DFT results

1. gas-phase dissociative electron attachment e⁻ + ZnH(SiMe3) → Zn(SiMe3) + H⁻: PBE0-D3(BJ)//ωB97X-D3(BJ) (remark: not checked against measurements) 0 K thermochemical threshold energy 2.44 eV
2. gas-phase ion-pair formation e⁻ + SiMeBr → SiMe⁺ + Br⁻ + e⁻: B2GP-PLYP-D3(BJ)//ωB97X-D3(BJ) (remark: not checked against measurements) 0 K thermochemical threshold energy 7.53 eV
3. gas-phase dissociative ionization e⁻ + Mg(iPr-amd)2 → Mg(iPr-amd) + iPr-amd⁺ (rearranged) + 2 e⁻, iPr-amd: N,N'-diisopropylacetamidinato: B2GP-PLYP-D3(BJ)//ωB97X-D3(BJ) (remark: not checked against measurements) 0 K thermochemical threshold energy 10.13 eV
4. the gas-phase dissociative ionization e⁻ + AcOMe → OAc + CH3⁺ + 2 e⁻, parent molecule: methyl acetate: ωB97M-V//ωB97X-D3(BJ) 0 K thermochemical threshold energy 13.51 eV
5. gas-phase dissociative ionization e⁻ + Sr(C5Me5) → Sr⁺ + C5Me5 + 2 e⁻: B2GP-PLYP-D3(BJ)//ωB97X-D3(BJ) (remark: not checked against measurements) 0 K thermochemical threshold energy 8.36 eV
6. gas-phase dissociative electron attachment e⁻ + CH2SiMe3 → CH3Si(CH)(CH3)2 + H⁻, parent molecule: trimethylsilylmethyl radical: r²SCAN-D4//ωB97X-D3(BJ) (remark: not checked against measurements) 0 K thermochemical threshold energy 3.61 eV
7. dissociative electron ionisation of an isolated LaBr molecule into La⁺, neutral Br and 2 outgoing electrons: PBE0-D3(BJ)//ωB97X-D3(BJ) (remark: not checked against measurements; includes a large, rough spin-orbit shift; a ground state's spin is unsure; an atom's spin-orbit lowering may be too small) 0 K thermochemical threshold energy 9.96 eV
8. gas-phase dissociative ionization e⁻ + SiF2(OiPr) → SiF(OiPr)⁺ + F + 2 e⁻: PBE0-D3(BJ)//ωB97X-D3(BJ) (remark: not checked against measurements) 0 K thermochemical threshold energy 13.56 eV
9. gas-phase dissociative ionization e⁻ + Al(NEt2)2 → Al(NEt2)⁺ + NEt2 + 2 e⁻: r²SCAN-D4//ωB97X-D3(BJ) (remark: not checked against measurements) 0 K thermochemical threshold energy 9.36 eV
10. NbBr2⁺ + Br + 2e⁻ channel in electron ionization of gaseous NbBr3: ωB97M-V//ωB97X-D3(BJ) (remark: not checked against measurements) 0 K thermochemical threshold energy 11.51 eV
11. gas-phase dissociative electron attachment e⁻ + SiMeF → SiF + CH3⁻: B2GP-PLYP-D3(BJ)//ωB97X-D3(BJ) (remark: not checked against measurements) 0 K thermochemical threshold energy 3.17 eV
12. electron-induced loss of a singly charged bromine cation from gas-phase BiBr2 leaving neutral BiBr and 2 free electrons: r²SCAN-D4//ωB97X-D3(BJ) (remark: not checked against measurements) 0 K thermochemical threshold energy 14.17 eV
13. gas-phase dissociative electron attachment e⁻ + nPrCHO → CH3CH2CH2CO⁻ + H, parent molecule: butanal: PBE0-D3(BJ)//ωB97X-D3(BJ) (remark: not checked against measurements) 0 K thermochemical threshold energy 3.38 eV
14. gas-phase dissociative ionization e⁻ + Ru(tBu-dad) → Ru⁺ + tBu-dad + 2 e⁻, tBu-dad: 1,4-di-tert-butyl-1,4-diazabutadiene: ωB97M-V//ωB97X-D3(BJ) (remark: not checked against measurements; far from the other functionals; a ground state's spin is unsure; an atom's spin-orbit lowering may be too small) 0 K thermochemical threshold energy 9.19 eV
15. the gas-phase dissociative electron attachment e⁻ + HfCl3Br → HfCl3⁻ + Br: ωB97M-V//ωB97X-D3(BJ) (remark: not checked against measurements) 0 K thermochemical threshold energy 3.11 eV
16. neutral Cl loss channel in DEA to gaseous GeCl2(NH3) leaving GeCl(NH3)⁻ as a loosely bound complex: PBE0-D3(BJ)//ωB97X-D3(BJ) (remark: not checked against measurements) 0 K thermochemical threshold energy 3.37 eV
17. electron-impact ion-pair formation from gas-phase Zr(O)H giving ZrH⁺ and O⁻: PBE0-D3(BJ)//ωB97X-D3(BJ) (remark: not checked against measurements) 0 K thermochemical threshold energy 13.00 eV
18. electron-impact ion-pair formation from gas-phase SiCl3(NSi2H6) giving SiCl2(NSi2H6)⁺ and Cl⁻: ωB97M-V//ωB97X-D3(BJ) (remark: not checked against measurements) 0 K thermochemical threshold energy 8.05 eV
19. polar dissociation of an isolated Fe(C4H6)(CO)2 molecule to Fe(C4H6)(CO)⁻ and CO⁺ by electron impact, ligand: butadiene: r²SCAN-D4//ωB97X-D3(BJ) (remark: not checked against measurements; a ground state's spin is unsure) 0 K thermochemical threshold energy 14.42 eV
20. gas-phase dissociative ionization e⁻ + MoCl3(NCMe)2 → MoCl2(NCMe)2 + Cl⁺ + 2 e⁻, NCMe: acetonitrile: r²SCAN-D4//ωB97X-D3(BJ) (remark: not checked against measurements) 0 K thermochemical threshold energy 16.57 eV
21. TaF(OH)⁺ + F + 2e⁻ channel in electron ionization of gaseous TaF2(OH): B2GP-PLYP-D3(BJ)//ωB97X-D3(BJ) (remark: not checked against measurements) 0 K thermochemical threshold energy 13.97 eV
22. dissociative attachment of a free electron to TaHCl2 (gas phase, products TaCl2⁻ and H): r²SCAN-D4//ωB97X-D3(BJ) (remark: not checked against measurements; a ground state's spin is unsure) 0 K thermochemical threshold energy 1.85 eV
23. gas-phase dissociative electron attachment e⁻ + CuEt → Cu + C2H5⁻: PBE0-D3(BJ)//ωB97X-D3(BJ) (remark: not checked against measurements) 0 K thermochemical threshold energy 2.44 eV
24. gas-phase dissociative ionization e⁻ + GeH2(iPr) → GeH2⁺ (as loosely held pieces) + iPr + 2 e⁻: CCSD(T)//ωB97X-D3(BJ) (remark: not checked against measurements) 0 K thermochemical threshold energy 10.79 eV
25. dissociative attachment of a free electron to HCS (gas phase, products CH⁻ and S): CCSD(T)//ωB97X-D3(BJ) (remark: not checked against measurements) 0 K thermochemical threshold energy 4.73 eV
26. fragmentation of an isolated MnCl(CO) molecule into MnCl⁻ and CO upon electron attachment: r²SCAN-D4//ωB97X-D3(BJ) (remark: not checked against measurements) 0 K thermochemical threshold energy -0.15 eV
27. the gas-phase dissociative ionization e⁻ + SnMe(vinyl) → Sn(vinyl) + CH3⁺ + 2 e⁻: ωB97M-V//ωB97X-D3(BJ) (remark: not checked against measurements) 0 K thermochemical threshold energy 12.13 eV
28. gas-phase dissociative ionization e⁻ + PhNMe2 → C7H8N (SMILES C[N]c1ccccc1) + CH3⁺ + 2 e⁻, parent molecule: N,N-dimethylaniline: r²SCAN-D4//ωB97X-D3(BJ) 0 K thermochemical threshold energy 12.76 eV
29. dissociative attachment of a free electron to RuI2 (gas phase, products RuI⁻ and I): r²SCAN-D4//ωB97X-D3(BJ) (remark: not checked against measurements) 0 K thermochemical threshold energy 1.33 eV
30. gas-phase dissociative electron attachment e⁻ + InMe2(NHtBu) → InMe(NHtBu)⁻ + CH3: r²SCAN-D4//ωB97X-D3(BJ) (remark: not checked against measurements) 0 K thermochemical threshold energy 0.91 eV
31. dissociative attachment of a free electron to SiCl2Br2 (gas phase, products SiCl2Br⁻ and Br): PBE0-D3(BJ)//ωB97X-D3(BJ) (remark: not checked against measurements) 0 K thermochemical threshold energy 0.91 eV
32. dissociative electron attachment to gas-phase CoFCl2 yielding F⁻ and CoCl2: B2GP-PLYP-D3(BJ)//ωB97X-D3(BJ) (remark: not checked against measurements) 0 K thermochemical threshold energy -0.73 eV